{"formula": "PbTlPdBa", "sg": "Cmc2₁, No. 36", "xc": "r²SCAN", "formation energy [eV per atom]": -0.57}
{"formula": "GaK₂RbI₄", "sg": "P2/m, No. 10", "xc": "r2SCAN+rVV10", "formation energy [eV per atom]": -1.32}
{"formula": "cadmium monoxide (CdO)", "sg": "R3m, No. 160", "xc": "r²SCAN", "formation energy [eV per atom]": -1.17, "observed": "CdO (fcc, Fm-3m): formation enthalpy -258.2 kJ/mol (298 K)"}
{"formula": "Zn₄CuNi₂", "sg": "I4/mmm, No. 139", "xc": "r²SCAN", "formation energy [eV per atom]": -0.14}
{"formula": "Na3US4", "sg": "Cmmm", "xc": "r²SCAN", "formation energy [eV per atom]": -1.57}
{"formula": "Cr₄Mo₂Ge₃C₃", "sg": "C2/c, No. 15", "xc": "r²SCAN", "formation energy [eV per atom]": -0.04}
{"formula": "Na2LaAcS4", "sg": "P2/m", "xc": "r2SCAN+rVV10", "formation energy [eV per atom]": -2.11}
{"formula": "FeBi₃Ba₄O₁₂", "sg": "Im3̄m, No. 229", "xc": "r2SCAN+U", "formation energy [eV per atom]": -2.10}